Computed values

MgHgIn2F10 (space group P-1) by HSE06 hybrid DFT (remark: doubtful) => harmonic mean of the directional hole effective masses 5.213 m0